According to LDA, 27R-SiC (biaxially strained by +3% in the (0001) plane) has a calculated band gap of 1.85 eV. Experiment gives unstrained SiC (6H, P63mc) a band gap of 3.02 eV.
At the HSE06@PBE level, LuLaO3 (P3m1, #156) shows a calculated band gap of 6.04 eV. As measured, LuLaO3 (perovskite, Pnma) has an optical gap of 5.6 eV.
At the PET-MAD-S 1.6 (machine-learned potential) level, a sheet of MoSe2 shows a mean 2D Young's modulus of 97.97 N/m.
At the PBE level, Hf5Al2C3 (R-3m) (remark: doubtful) shows a density of electronic states g(E) within roughly 0.2 eV on either side of the Fermi level of 0.237 states/eV per atom.
According to GLLB-SC, NbTaY2O8 (P2, #3) (4 GPa) (remark: doubtful: the k-points may have missed a band edge, or a crossing of bands) has a conduction-band effective mass of 5.04 m0.
According to PBE, Ga6P4SbAs (Cm, #8) (constrained to the Al6P4SbAs lattice) has a calculated band gap of 0.78 eV.
At the PBE+D3(BJ) level, ScCuCl4 (P2/m, #10) (constrained to the CuInCl4 lattice) (remark: doubtful) shows a hole effective mass (harmonic mean over directions) of 2.223 m0.
According to rev-vdW-DF2, Sn2GeSi7 (R3m) (-3% biaxial strain in the (0001) plane) has a density of electronic states g(E) within roughly 0.2 eV on either side of the Fermi level of 0.112 states/eV per atom, a strain energy Es of 21.52 meV per atom and an average in-plane normal stress (+ tensile, − compressive) of -4.940 GPa.
According to r2SCAN+D3(BJ), SnMgO2 (P4mm) (at 6 GPa) has a volume strain εV of -15.15 %.
At the SevenNet-l3i5 (machine-learned potential) level, YGdTe2 (P-6m2, #187) (biaxially strained by +1.2% in the (11-20) plane) shows a strain energy Es of 2.554 meV per atom and an average in-plane normal stress (+ tensile, − compressive) of 1.144 GPa.
At the PBEsol level, NiCoFe (P3m1, #156) (+2% axial strain along [0001] at fixed cross-section) shows a density of electronic states g(E) within roughly 0.2 eV on either side of the Fermi level of 1.223 states/eV per atom, an average vF of 2.499 10⁵ m/s, a degree of spin polarisation around EF of -64.10 %, a maximum atom-resolved spin moment of 2.393 μB, a strain energy Es of 4.626 meV per atom and a uniaxial stress (tension positive) of 7.503 GPa.
According to PET-OMat-S (machine-learned potential), wurtzite SiGe (P6_3mc, #186) has a shear modulus (VRH average) of 51.93 GPa, a polycrystalline Young's modulus (Hill) of 125.4 GPa, an elastic constant C11 of 146.5 GPa, an elastic constant C12 of 43.28 GPa, an elastic constant C13 of 23.79 GPa and an elastic constant C33 of 168.9 GPa.
At the MACE-MPA-0 (machine-learned potential) level, Na3PS2Se2 (P2_1, #4) shows a volume per atom of 23.7 A^3/atom.
According to PBEsol, BiInS2 (P3m1, #156) has a calculated direct gap Eg,dir of 1.611 eV.
According to PBEsol, ilmenite-type BiNaO3 (remark: doubtful) has a hole effective mass (harmonic mean over directions) of 4.437 m0.
According to WC, NbTiSr2O6 (P4/mmm, #123) (biaxially strained by +1.5% in the (001) plane) has a density of electronic states g(E) within roughly 0.2 eV on either side of the Fermi level of 0.218 states/eV per atom.
At the PBEsol level, Zr2LaKO6 (P4/mmm, #123) (2.5 GPa) shows a volume strain εV of -1.446 %.
At the PBEsol level, ZnPdTi2 (P4/mmm, #123) (under biaxial strain of -3% in the (001) plane, other dimensions fixed) shows a mean distance to the closest neighbouring atom of 2.638 angstrom, a minimum first-shell coordination distance d_min of Zn of 2.631 angstrom and a d_max from Zn to its first coordination shell of 3.094 angstrom.
At the PBEsol+D3(BJ) level, Cd2AsI (P3m1, #156) (remark: doubtful) shows a shear modulus (VRH average) of 4.46 GPa, a polycrystalline Young's modulus (Hill) of 12.78 GPa, an elastic constant C11 of 62.96 GPa, an elastic constant C12 of 49.31 GPa, an elastic constant C13 of 9.98 GPa and an elastic constant C33 of 41.88 GPa.
At the WC level, SnHgCO (R3m, #160) ([1-100], [0001] shear strain component = +3.6%) shows a strain energy Es of 2.278 meV per atom and a shear component of the stress tensor of 1.223 GPa.
At the PBEsol level, NiPtCoFe (Pmm2, #25) (-1.6% [010] uniaxial strain) shows a lattice parameter along the a axis of 2.625 angstrom, a cell length b of 3.450 angstrom, a lattice parameter c of 5.257 angstrom, a volumetric mass density of 12.85 g/cm3, a mean distance to the closest neighbouring atom of 2.496 angstrom and a minimum first-shell coordination distance d_min of Fe of 2.486 angstrom.
At the r²SCAN level, hexagonal InNi2 (P6_3/mmc, #194) (10 GPa) shows a calculated band gap of 0.00 eV.
According to PET-OMAD-S (machine-learned potential), Sc4In3N7 (R-3m) (R-3m order with 29% unlike pairs) has a relative energy vs. the R-3m ordering with 14% heteroatomic pairs of 9.803 meV per atom.
At the WC level, Pd2Au3In2Sb3 (P2/m) shows a density of electronic states g(E) within roughly 0.2 eV on either side of the Fermi level of 0.405 states/eV per atom.